DFT results

At the SevenNet-0 (machine-learned potential) level, W3CrB4 in Imm2 shows a volume of 10 Å³/atom.